{"compound": "ScAl3N4", "space_group": "Amm2", "system": "(010) surface", "method": "DFT-r2SCAN", "specific surface energy [J m-2]": 2.1}
{"compound": "ZrMgO₃", "space_group": "R3̄", "method": "a search for surface states (r2SCAN)", "remark": "may differ on a face or cut of like energy", "calculated energy range of the band gap covered by surface states [eV]": 0.00, "calculated intrusion of filled surface bands into the bulk gap [eV]": 0.00, "calculated in-gap extent of unoccupied surface states below the bulk CBM [eV]": 0.00}
{"compound": "Bi₆Sr₄O₁₉", "space_group": "I23", "method": "DFT-r2SCAN", "compression modulus [GPa]": 54}
{"compound": "In₂Ba₃O₆", "space_group": "I4/mmm", "method": "a fit to the RPA's screening (on r2SCAN's bands)", "range-separation parameter μ [Å⁻¹]": 1.34}
{"compound": "Cd4BeTe5", "space_group": "I-4", "system": "Na on Cd's site", "method": "the study of a defect (r2SCAN+rVV10, against HSE06's band edges, with one trapped carrier's self-interaction removed)", "formation energy of the defect with the Fermi level at mid-gap, under growth conditions that favour it [eV]": 0.38}
{"compound": "Sc₆As₅Se", "space_group": "C2/m", "method": "r2SCAN+rVV10", "volume [Å³/atom]": 20}
{"compound": "Ti₁₀SmCa₈NaSi₁₀O₅₀", "space_group": "P1", "method": "DFT-r2SCAN", "remark": "4f moments left out", "magnetization M [μ_B/atom]": 0.0}
{"compound": "Al₅V₄ (310) surface", "space_group": "C2/m", "method": "DFT-r2SCAN", "specific surface energy [J m-2]": 1.8}
{"compound": "IrIn₇Hg₁₆Ag₈Se₃₂", "space_group": "P1", "method": "r2SCAN+rVV10", "mass density [g/cm3]": 7.08, "formation energy ΔEcp relative to the most competing phases [meV per atom]": 68, "atomisation energy per atom [eV per atom]": 2.64, "electronic DOS g(EF) [per eV per atom]": 0.02}
{"compound": "SrO₃", "space_group": "Aea2", "method": "DFT-r2SCAN", "mass density [g/cm3]": 3.95, "formation energy ΔEcp relative to the most competing phases [meV per atom]": 71, "atomisation energy per atom [eV per atom]": 4.09}
{"compound": "ordered AuIn₀.₅Al₀.₅", "space_group": "P2₁/m", "method": "DFT-r2SCAN", "mass density [g/cm3]": 11.71, "formation energy ΔEcp relative to the most competing phases [meV per atom]": 33, "atomisation energy per atom [eV per atom]": 3.52, "electronic DOS g(EF) [per eV per atom]": 0.25}
{"compound": "ScOI", "space_group": "C2/m", "method": "the RPA on parting layers (on PBEsol's orbitals, with r2SCAN+rVV10's spacing and relaxation)", "ACFDT-RPA exfoliation energy E_exf [meV Å⁻²]": 8.6}
{"compound": "Fe₅CrP₆O₂₄", "space_group": "P1", "method": "r2SCAN+U", "calculated E_gap [eV]": 2.0}
{"compound": "Er₂GeS", "space_group": "I4₁/amd", "method": "DFT-r2SCAN", "shear elastic modulus [GPa]": 59, "E-modulus [GPa]": 143}
{"compound": "Sn₄Nd₂La₃", "space_group": "P2₁/c", "method": "r2SCAN+rVV10", "shear elastic modulus [GPa]": 26, "E-modulus [GPa]": 68}
{"compound": "BiAsO₄", "space_group": "I4₁/a", "method": "DFT-r2SCAN", "shear elastic modulus [GPa]": 43, "E-modulus [GPa]": 117}
{"compound": "Fe5Pt3", "space_group": "P4/mmm", "method": "DFT-r2SCAN", "mass density [g/cm3]": 13.36, "formation energy ΔEcp relative to the most competing phases [meV per atom]": 19, "atomisation energy per atom [eV per atom]": 5.30, "electronic DOS g(EF) [per eV per atom]": 0.62}
{"compound": "Ni₇MgS₁₆", "space_group": "R3̄", "method": "DFT-HSE06", "calculated E_gap [eV]": 2.3}
{"compound": "Ca2FeRuSi2", "space_group": "P-4m2", "method": "r2SCAN+rVV10", "mass density [g/cm3]": 4.24, "formation energy ΔEcp relative to the most competing phases [meV per atom]": 78, "atomisation energy per atom [eV per atom]": 4.77, "electronic DOS g(EF) [per eV per atom]": 0.33}
{"compound": "trirutile MgSb₂O₆", "method": "r2SCAN+U+rVV10", "magnetization M [μ_B/atom]": 0.0}
{"compound": "B₆P", "space_group": "R3̄m", "system": "face: (1 1 0)", "method": "r2SCAN+rVV10", "γ_(110) for the most stable termination [J m-2]": 3.26}
{"compound": "K4MgCl6", "space_group": "R-3c", "method": "r2SCAN+rVV10", "enthalpy of formation [eV per atom]": -2.3}
{"compound": "BiGaO3", "space_group": "Pcca", "method": "HSE06 with spin-orbit coupling where it matters, over all directions", "effective mass of electrons [m_e]": 0.40}
{"compound": "Nb₄N₅ (001) surface", "space_group": "I4/m", "method": "DFT-r2SCAN", "specific surface energy [J m-2]": 1.3}